Computed values

| Formula | System | Theory | Remark | Result |
|---|---|---|---|---|
| pristine Ru(0001) slab | band of the scissor of CH2 bonded to three Ru (one mode per cell) at the reacting site after the step Me* → CH2* + H* (earlier: Me is adsorbed alone), 1.0 nm² per periodic cell | r²SCAN+rVV10 | not checked against measurements; the product may have lower forms | infrared intensity per cell for polarization perpendicular to the surface 4.1 km/mol |
| hydroxylated α-Al2O3(0001), with 15.3 bridging OH per nm² | band of the O-H stretch of hydrogen-bonded OH bonded to two Al and Hf (the higher in wavenumber of 2 such; one mode per cell) at the reacting site after the step O-H* + Hf(OMe)4 → O-Hf(OMe)3* + MeOH, 1.4 nm² cell | r²SCAN+rVV10 | not checked against measurements; the product may have lower forms | infrared intensity per cell for polarization perpendicular to the surface 3.5 km/mol |
| otherwise H-covered Si(001)-2×1 | band of the wag of GeH2 bonded to two Ge (one mode per cell) at the reacting site after the step Ge2H6(g) → Ge2H5* + H* (at the two atoms of one dimer (bare Ge and bare Ge)), 2.4 nm² cell | DFT-PBEsol | not checked against measurements; the product may have lower forms | infrared intensity per cell for polarization perpendicular to the surface 36 km/mol |
| SiO2(101) (α-cristobalite, 4.9 single silanols/nm²) | band of the O-C stretch of CH bonded to two C and O (mixed with the Si-O stretch of OH bonded to Si; the lower in wavenumber of 2 such; one mode per cell) at the reacting site after the step O-SiMe3* + [AlMe2(OiPr)]2 → O-Al2Me3(OiPr)2* + SiMe4 (earlier: SiMe3(NMe2) binds at O-H and loses NMe2 as HNMe2), 1.6 nm² per periodic cell | DFT-PBEsol | not checked against measurements; the product may have lower forms; rough, from few k-points | infrared intensity per cell, sum of the two in-plane polarizations 380 km/mol |
| H:Si0.5Ge0.5(100)-2×1 with both atoms of every dimer singly H-terminated | band of the Si-H stretch of SiH bonded to three Ge (one mode per cell) at the reacting site before the step Si-H* + Hf(NEtMe)4 → Si-Hf(NEtMe)3* + HNEtMe, 1.2 nm² per periodic cell | r²SCAN+rVV10 | not checked against measurements; one random arrangement of the alloy | infrared intensity per cell for polarization perpendicular to the surface 20 km/mol |
| (-111) facet of monoclinic HfO2 hydroxylated to 2.3 terminal and 2.3 bridging OH sites per nm² | band of the Hf-O stretch of OH bonded to Hf and Zr (one mode per cell) at the reacting site after the step O-H* + ZrCl4 → O-ZrCl3* + HCl, 1.3 nm² per periodic cell | rev-vdW-DF2 | not checked against measurements; the product may have lower forms; less sure, as it couples to atoms that were held | infrared intensity per cell for polarization perpendicular to the surface 9.5 km/mol |
| pristine Mo(110) slab | band of the rock of CH3 bonded to three Mo (the higher in wavenumber of 2 such; one mode per cell) at the reacting site after the step AlMe3 → AlMe2* + Me*, 1.1 nm² per periodic cell | DFT-PBEsol | not checked against measurements; the product may have lower forms | infrared intensity per cell for polarization perpendicular to the surface 0.0 km/mol |
| amorphous InGaZnO4 surface model (OH coverage = 6.9 nm⁻²) | band of the O-H stretch of OH bonded to Ga and In (one mode per cell) at the reacting site before the step O-H* + WF6 → O-WF5* + HF, 1.2 nm² per periodic cell | DFT-PBEsol | not checked against measurements; one small patch, and a learned potential made the glass; rough, from few k-points | infrared intensity per cell, sum of the two in-plane polarizations 37 km/mol |
| pristine Rh(111) slab | band of the antisymmetric deformation of CH3 bonded to two Rh (the lower in wavenumber of 2 such; one mode per cell) at the reacting site after the step OMe* → O* + CH3* (earlier: OMe is adsorbed alone), 1.0 nm² per periodic cell | rev-vdW-DF2 | not checked against measurements; the product may have lower forms | infrared intensity per cell for polarization perpendicular to the surface 0.5 km/mol |
| GaN(10-10) surface with each top-layer Ga capped by one OH and each top-layer N by one H | band of the antisymmetric Ga-N stretch of NH bonded to three Ga (mixed with the Ga-O stretch of OH bonded to Ga; 11 modes per cell), 1.0 nm² per periodic cell | r²SCAN+rVV10 | not checked against measurements; less sure, as it couples to atoms that were held | infrared intensity per cell for polarization perpendicular to the surface 0.0 km/mol |
| pristine Cu(111) slab | band of the bend of CH bonded to two C and Ru (mixed with the skeletal bend at CH bonded to two C and Cu; bend of CH bonded to two C and Cu; the 6th highest in wavenumber of 6 such; 6 modes per cell) at the reacting site after the step RuCp2 → Ru(C5H5)* + C5H5*, 0.9 nm² per periodic cell | DFT-PBEsol | not checked against measurements; the product may have lower forms | infrared intensity per cell for polarization perpendicular to the surface 14 km/mol |
| Ge(111), with one H on each top Ge atom | band of the skeletal bend at Mo bonded to Cl, Ge and two O (one mode per cell) at the reacting site after the step Ge-H* + MoO2Cl2 → Ge-MoO2Cl* + HCl, 1.2 nm² cell | DFT-PBEsol | not checked against measurements; the product may have lower forms | infrared intensity per cell for polarization perpendicular to the surface 1.0 km/mol |
| TiN(111) terminated by a full O layer in the next N positions, with H bound to one O in three | band of the skeletal bend at Ti bonded to three N and three O (mixed with the motion of the slab's own bonds; 4 modes per cell), 0.9 nm² per periodic cell | r²SCAN+rVV10 | not checked against measurements; an idealized termination; less sure, as it couples to atoms that were held | infrared intensity per cell for polarization perpendicular to the surface 0.0 km/mol |
| β-Si3N4(0001) surface terminated with 6.0 NH2 and 6.0 NH per nm² | band of the C-C stretch of CH3 bonded to C (mixed with the wag of CH2 bonded to C and Si; one mode per cell) at the reacting site after the step N-H* + Si(nPr)(OMe)3 → N-Si(nPr)(OMe)2* + MeOH, 1.5 nm² per periodic cell | rev-vdW-DF2 | not checked against measurements; the product may have lower forms | infrared intensity per cell for polarization perpendicular to the surface 0.1 km/mol |
| (001) facet of monoclinic ZrO2 hydroxylated to 7.5 bridging OH sites per nm² | band of the antisymmetric deformation of CH3 bonded to Si (6 modes per cell) at the reacting site after the step O-H* + SiMe3(NMe2) → O-SiMe3* + HNMe2, 1.1 nm² per periodic cell | rev-vdW-DF2 | not checked against measurements; the product may have lower forms | infrared intensity per cell for polarization perpendicular to the surface 6.9 km/mol |
| AlN(10-10), with one OH on each top Al and one H on each top N | band of the bend of NH bonded to three Al (the higher in wavenumber of 2 such; one mode per cell) at the reacting site before the step O-H* + MoO2Cl2 → O-MoO2Cl* + HCl, 0.9 nm² cell | DFT-PBEsol | not checked against measurements; rough, from few k-points | infrared intensity per cell, sum of the two in-plane polarizations 0.2 km/mol |